## FePtIrTe<sub>5</sub> in P3m1, element: Fe
r²SCAN, calibrated results
isomer shift of ⁵⁷Fe: 0.33 mm/s